DFT results

According to HISS, Sb$_6$Se$_4$Te$_5$ (C2/m) has a calculated E$_g$ of 0.3 eV.